crystal & space group & system & functional & remark & conduction-band effective mass [mₑ] \\
\hline
NaLi2Rh3S6 & R-3 & - & TPSS & doubtful & 0.40 \\
MgIn2SiN4 & I-42m & +1.6% biaxial strain in the (001) plane & LAK & - & 0.22 \\
ScYSe3 & P21/m & - & DFT-HSE06 & - & 0.75 \\
ordered In0.125Ga0.625Al0.25As & C2 & at 1.5 GPa & DFT-PBEsol & - & 0.06 \\
CsRbOsO4 & I-4 & - & r²SCAN+rVV10 & - & 3.31 \\
NaYbO2 & R-3m & - & MVS & - & 0.41 \\
carbon disulfide & Pbcn & at 1 GPa & r²SCAN+D3(BJ) & doubtful & 1.14 \\
RbIBr6 & P-1 & - & DFT-PBEsol & - & 0.73 \\
SrZn5Te6 & C2/m & - & DFT-HSE06 & - & 0.42 \\
NaBe2Zn2P3 & R3m & R3m order with 67% unlike pairs & DFT-PBEsol & doubtful: the gap is so narrow that the bands may be inverted & 0.36 \\
yttrium disulfide & C2/m & - & r²SCAN+D3(BJ) & - & 0.43 \\
Li2Al2SiS6 & Cc & on the lattice of Li2Ga2SiS6 & DFT-HSE06 & - & 0.42 \\
chalcopyrite LGSe & - & on the lattice of LiAlSe2 & DFT-PBEsol & - & 0.23 \\
IAtCl2 & P-1 & at 0.5 GPa & rVV10 & doubtful: the gap is so narrow that the bands may be inverted & 0.69 \\
C6H12N2O8 & P-1 & - & r²SCAN+D3(BJ)-ATM & doubtful & 5.91 \\
C12H8AgN5Se3 & C2 & - & vdW-DF & doubtful & 0.66 \\